formula; symmetry; system; functional; remark; formation energy [eV per atom]
TiZr2Se3Te3; Cm; freestanding sheet, 1-layer slab; r2SCAN+D3(BJ)+SOC; doubtful: it includes the strain energy of another functional's geometry; -1.12
Ca6Pd5Ag; Cmmm; -; r²SCAN; -; -0.61
Ag2PdSc3; P4/mmm; -; PET-OMat-S (machine-learned potential); -; -0.49
AlGaBaS4; P4/nbm; -; PBEsol+D3; doubtful: it includes the strain energy of another functional's geometry; -1.43